First-principles data

WC predicts that orthorhombic NbAu [Cmme] has a formation energy from the elements of -0.14 eV/atom. MEAM (force field) predicts that cubic Pt [Fm-3m] (+3% uniaxial strain along [111]) has a strain energy of 8.219 meV per atom and a uniaxial stress (+ tensile, − compressive) of 5.676 GPa. AM05 predicts that rhombohedral BaCu2Al [R-3m] has a density of states within about 0.2 eV of the Fermi energy of 0.551 states/eV per atom and a ⟨vF⟩ of 5.393 10⁵ m/s. RPA@r²SCAN predicts that tetragonal In3Ir2Ag [P4/mmm] has a formation energy from the elements of -0.10 eV/atom. r2SCAN meta-GGA gives rhombohedral Sc2InGaN4 [R-3m] (remark: doubtful: it includes the strain energy of another functional's geometry) a formation energy from the elements of -1.10 eV/atom. r2SCAN meta-GGA gives cubic LiNbRhTl [F-43m] a computed minimum vertical band gap of 1.107 eV. HSE06 hybrid DFT gives triclinic Sr3Hf3Sb2P4 [P-1] a density of states within about 0.4 eV of the Fermi energy of 0.118 states/eV per atom, a shear modulus (VRH average) of 45.85 GPa, a Hill-averaged Young's modulus of 112.7 GPa, a Voigt-Reuss-Hill Poisson ratio ν_VRH of 0.229, an isotropic aggregate VP of 4.501 km/s and a polycrystalline shear wave velocity of 2.668 km/s. DFT (PBEsol) predicts that W6IrAl [Pm-3] has a formation energy from the elements of -0.06 eV/atom. HSE06 hybrid DFT gives monoclinic CdGe2Cl6 [C2/m] a computed band gap of 4.09 eV. HSE06 hybrid DFT gives orthorhombic VRh [Cmmm] (+1.6% uniaxial strain along [001], other dimensions held) a computed band gap of 0.00 eV. DFT-LDA predicts that cubic Sr2ZrAlO6 [Fm-3m] has a formation energy from the elements of -3.56 eV/atom. GLLB-SC predicts that rocksalt BaTe (+0.75% biaxial strain in the (001) plane) has a computed band gap of 3.33 eV. PET-OMAD-S (machine-learned potential) gives trigonal BaVBiO6 [P312] a frequency of the lowest Γ-point optical mode (negative values denote imaginary frequencies) of -41.73 cm⁻¹. HSE06 hybrid DFT gives BaSnS3 [R-3c] a volume of 25.1 A^3/atom. rev-vdW-DF2 gives NbPt2Se4Te2 [C2/m] a density of states within about 0.2 eV of the Fermi energy of 0.825 states/eV per atom. DFT (PBEsol) predicts that hexagonal InYO2 [P6_3/mmc] has a density of states within about 0.2 eV of the Fermi energy of 0.204 states/eV per atom, a shear modulus (VRH average) of 37.10 GPa, a Hill-averaged Young's modulus of 100.1 GPa, an elastic tensor component C11 of 151.4 GPa, an elastic tensor component C12 of 72.16 GPa and an elastic tensor component C13 of 81.04 GPa. rigid-ion Morse (force field) gives tetragonal Sr2GeO4 [I4/mmm] (+1% biaxial strain in the (001) plane) a volume of 13.3 A^3/atom. rVV10+SOC gives monoclinic CuBrCl [P2_1/m] (on the lattice of AgBrCl) a density of states within about 0.2 eV of the Fermi energy of 0.585 states/eV per atom, a largest local magnetic moment (spin contribution) of 0.375 μ_B and a largest magnitude of the atomic orbital moment μL of 0.018 μ_B. DFT (PBEsol) predicts that orthorhombic CoBiS [Pmn2_1] (+0.75% biaxial strain in the (010) plane) has a density of states within about 0.2 eV of the Fermi energy of 0.455 states/eV per atom, a strain energy of 1.132 meV per atom and a direction-averaged in-plane stress σip (positive for tension) of 1.389 GPa. DFT-LDA gives monoclinic Ag3PdNi [P2/m] (at 16 GPa) a density of states within about 0.2 eV of the Fermi energy of 0.514 states/eV per atom. PBEsol+DMFT gives tetragonal CoNi2Cu [P4/mmm] a largest local d moment surviving at long times in the paramagnet of 1.120 μ_B, a maximum equal-time d-shell moment of 1.697 μ_B and a quasiparticle mass enhancement 1/Z of 2.506. DFT-LDA gives KAuH2 [R-3m] (remark: doubtful: it relaxed to a cell whose proportions differ from the given one's by over 8%) a computed minimum vertical band gap of 2.619 eV. WC predicts that rhombohedral Sb [R-3m] (+3% biaxial strain in the (10-10) plane) has a computed band gap of 0.00 eV. As measured, unstrained Sb (amorphous) has a band gap of 0.1 eV. PET-OMat-S (machine-learned potential) gives cubic HfAgZn2 [F-43m] a shear modulus (VRH average) of 24.67 GPa, a Hill-averaged Young's modulus of 68.67 GPa, an elastic tensor component C11 of 119.7 GPa, an elastic tensor component C12 of 98.68 GPa, an elastic tensor component C44 of 43.19 GPa and a Voigt-Reuss-Hill Poisson ratio ν_VRH of 0.392. r2SCAN meta-GGA gives monoclinic Zn2HfO4 [C2/m] a harmonic mean of the directional hole effective masses of 0.996 m_0. DFT (PBEsol) predicts that tetragonal Ca8Cd3Ag [P422] has a density of states within about 0.4 eV of the Fermi energy of 0.866 states/eV per atom, a shear modulus (VRH average) of 11.00 GPa, a Hill-averaged Young's modulus of 29.25 GPa, an elastic tensor component C11 of 40.96 GPa, an elastic tensor component C12 of 25.46 GPa and an elastic tensor component C13 of 22.42 GPa. HSE06 hybrid DFT gives trigonal Y2C [P-3m1] a density of states within about 0.2 eV of the Fermi energy of 0.681 states/eV per atom and a ⟨vF⟩ of 2.497 10⁵ m/s. HSE06 hybrid DFT gives orthorhombic Pd4Au [Immm] (+1.5% biaxial strain in the (010) plane) a volume of 15.6 A^3/atom. HSEsol predicts that orthorhombic Sc2InN3 [Immm] has a computed band gap of 2.17 eV. HSE06 hybrid DFT gives Hf2Ti2AsSb [I4mm] a volume of 18.6 A^3/atom. HSE06 hybrid DFT gives trigonal CdIr2Sn2 [P-3m1] (+1% biaxial strain in the (0001) plane) (remark: without LO-TO splitting) a maximum zone-center phonon frequency (no LO-TO splitting) of 204 cm⁻¹. HSE06 hybrid DFT predicts that orthorhombic Mg3ZnO4 [Pmmm] (-1.2% biaxial strain in the (001) plane) has a computed minimum vertical band gap of 5.541 eV.